WPd$_5$Cu$_4$ [P4/mmm], neutral tungsten vacancy, 40-atom supercell, referenced to the pure elements by SevenNet-l3i5 (machine-learned potential) => formation energy 1.04 eV
YNiBi [I$\bar{4}$m2], neutral yttrium vacancy, +2% biaxial (001) strain, 24-atom supercell, elemental reference states by PBEsol => formation energy 4.02 eV
rock-salt InAs [Fm-3m], neutral Ag interstitial, 32-atom cell, In-rich by MACE-MPA-0 (machine-learned potential) => formation energy 0.66 eV
GaAl$_4$B$_3$N$_8$ [Cm], neutral aluminum vacancy (site 4 of 4), 32-atom supercell, referenced to the pure elements by PBEsol (remark: doubtful) => formation energy 8.50 eV
SrMg$_2$ScAu$_4$ [R$\bar{3}$m], neutral magnesium-on-scandium antisite defect, 32-atom supercell, referenced to the pure elements by LDA (remark: doubtful: it includes the strain energy of another functional's geometry) => formation energy 0.71 eV
La$_2$AlSi$_2$ [P4/mbm], neutral lanthanum-on-aluminum antisite defect, 30-atom supercell, referenced to the pure elements by BEEF-vdW (remark: doubtful: it includes the strain energy of another functional's geometry) => formation energy 0.68 eV
SrRh$_2$P$_2$ [P3$_2$21], neutral strontium vacancy, 30-atom supercell, referenced to the pure elements by HSE06 (remark: doubtful: it includes the strain energy of another functional's geometry) => formation energy 3.99 eV
Mg$_2$Au$_9$Zn [P4/mmm], neutral magnesium vacancy, 24-atom supercell, referenced to the pure elements by r2SCAN => formation energy 1.74 eV
CaHf4S8 [R-3m], neutral Hf vacancy (site 2 of 2), 26-atom cell, from the pure elements by r2SCAN => formation energy 5.74 eV
CaTaPd$_6$ [P4/mmm], neutral tantalum vacancy, 32-atom supercell, referenced to the pure elements by r2SCAN+SOC (remark: doubtful) => formation energy 3.64 eV
RuCo$_2$CuAl$_4$ [R$\bar{3}$m], neutral aluminum vacancy (next to 4 Co, 3 Cu and 1 Ru), 32-atom supercell, referenced to the pure elements by r2SCAN => formation energy 2.71 eV
BaNiCu$_2$ [R3m], neutral copper-on-nickel antisite defect, 32-atom supercell, referenced to the pure elements by r2SCAN => formation energy -0.07 eV
Pd$_3$Cu$_3$Sn$_2$ [Pmm2], neutral palladium vacancy (site 2 of 2), 32-atom supercell, referenced to the pure elements by PBEsol => formation energy 1.14 eV
shandite Co$_3$Sn$_2$Se$_2$, neutral cobalt vacancy, 28-atom supercell, referenced to the pure elements by PBEsol => formation energy 0.24 eV
RuCoAl2 [Pmm2], neutral Ru-on-Co antisite (next to 8 Al, 4 Co and 2 Ru), 24-atom cell, from the pure elements by LDA (remark: doubtful: it includes the strain energy of another functional's geometry) => formation energy -0.01 eV
Sr3GeSe4 [Pmn21], neutral O interstitial, 32-atom cell, from the pure elements by TM (remark: doubtful: it includes the strain energy of another functional's geometry) => formation energy -1.63 eV
InGa$_3$Al$_3$Sb$_7$ [P1], neutral aluminum vacancy (site 3 of 3), 28-atom supercell, referenced to the pure elements by HSE06 (remark: doubtful: it includes the strain energy of another functional's geometry) => formation energy 3.17 eV
IrCoCu2Al6 [P3m1], neutral Cu_Co center, 40-atom supercell, referenced to the pure elements by r2SCAN+rVV10 (remark: doubtful: it includes the strain energy of another functional's geometry) => formation energy 0.36 eV
SnClBr [Pnma], neutral bromine-on-chlorine antisite defect, 24-atom supercell, referenced to the pure elements by r2SCAN+rVV10 => formation energy 0.35 eV
HfV$_3$Ga$_2$N$_2$ [P3m1], neutral gallium vacancy (next to 6 Ga, 3 Hf and 3 V), 32-atom supercell, referenced to the pure elements by r2SCAN => formation energy 2.57 eV
Mo$_4$S$_4$Se$_3$Te [Cm], neutral selenium vacancy (site 1 of 3), 24-atom supercell, referenced to the pure elements by r2SCAN+rVV10 (remark: doubtful: it includes the strain energy of another functional's geometry) => formation energy 3.03 eV
Mg$_3$Si$_2$ [P4/mbm], neutral magnesium self-interstitial, silicon-rich, 40 atoms/cell by PET-OMAD-S (machine-learned potential) => formation energy 1.49 eV
Ba2GeTe2F2 [P-4m2], neutral Ba vacancy, 28-atom cell, from the pure elements by r2SCAN => formation energy 4.80 eV
SrMgAl$_3$ [I$\bar{4}$m2], neutral magnesium self-interstitial, 45-atom supercell, referenced to the pure elements by optB88-vdW (remark: doubtful: it includes the strain energy of another functional's geometry) => formation energy 2.01 eV
SnGe3 [R-3m], neutral Ge-on-Sn antisite, 32-atom cell, Ge-rich by HSE06 (remark: doubtful: it includes the strain energy of another functional's geometry) => formation energy 0.15 eV
Co8Ge [I4/mmm], neutral Co vacancy (next to 10 Co and 2 Ge), 27-atom cell, Co-rich by r2SCAN => formation energy 1.23 eV
Nb$_5$W$_4$Al [P4/mmm], neutral tungsten vacancy (14-fold site), 40-atom supercell, referenced to the pure elements by PBEsol => formation energy 2.93 eV
RhCu5 [R32], neutral Rh vacancy, 24-atom cell, Cu-rich by SCAN+rVV10 (remark: doubtful: it includes the strain energy of another functional's geometry) => formation energy 1.40 eV
Ta$_3$Pd [Pm$\bar{3}$n], neutral tantalum vacancy, palladium-rich, 32 atoms/cell by r2SCAN => formation energy 2.32 eV
Ca$_2$Cu$_4$ZnGa$_3$ [P$\bar{4}$m2], neutral copper-on-gallium antisite defect (5-fold site), 30-atom supercell, referenced to the pure elements by r2SCAN+D4 (remark: doubtful: it includes the strain energy of another functional's geometry) => formation energy 1.12 eV
In$_3$Ga$_2$Sb$_5$ [Cm], neutral gallium self-interstitial, 30-atom supercell, referenced to the pure elements by PBEsol => formation energy 1.21 eV
Sn$_4$GeSi$_9$ [Cm], neutral tin vacancy (site 1 of 4), 42-atom supercell, referenced to the pure elements by MACE-MPA-0 (machine-learned potential) => formation energy -0.40 eV